Computed values

wurtzite HgTe (space group P63mc) (+1.5% biaxial strain in the (11-20) plane, other dimensions held) was studied in LDA, where its min. optical phonon freq. at Γ (imag. as negative) equals 20.73 cm-1.

Within EAM (force field), TaMo6 (space group Fmmm) (remark: without LO-TO splitting) is found to have a highest optical phonon frequency at Γ of 281 cm-1.

Within LDA, RbB3C5 (space group Amm2) is found to have a N(E) within ~0.2 eV of EF of 0.185 states/eV per atom.

KLaTi₂O₆ (space group Amm2, No. 38) was studied in PBE, where its me* equals 0.97 m_0.

NdAuAl₄Ge₂ (space group R3̄m, No. 166) was studied in PBE, where its cell volume per atom equals 20.8 A^3/atom.

FePd (space group Pm3̄m, No. 221) was studied in EAM (force field) (remark: not the ground state), where its G_VRH equals 42.68 GPa, its Young's modulus E in the Hill approximation equals 118.2 GPa, its C11 equals 186.7 GPa, its C12 equals 162.0 GPa, its C44 equals 91.29 GPa and its ν_VRH equals 0.384.

ZnInGaTe₄ (space group C2, No. 5) (biaxial ε∥ = -3%, (001) plane) was studied in HSE06@PBE, where its calculated E_gap equals 1.36 eV.

Within CHGNet 0.3.0 (machine-learned potential), FeGe₂ (space group Fmmm, No. 69) (biaxial ε∥ = +1%, (110) plane) is found to have an energy relative to the unstrained structure of 0.729 meV atom⁻¹ and an average in-plane stress (tensile positive) of 0.701 GPa.